Calculated properties

CuTa2O6 (copper(II) tantalate) (P-1), (001)-oriented surface, film 11.9 angstroms in thickness by HSE12s (remark: not the ground state) => highest spin magnetic moment among all atomic sites 0.841 μB
CsNiBr3 (cesium nickel tribromide) (P63/mmc), (11-20)-oriented surface, film 11.1 angstroms in thickness by PBEsol => highest spin magnetic moment among all atomic sites 1.372 μB